DFT results

crystal; symmetry; theory; result
trigonal SiGe; #156; PW91; calculated direct gap Eg,dir 0.565 eV
trigonal AlNO4; #152; r2SCAN; atomic volume 9.8 Å³ per atom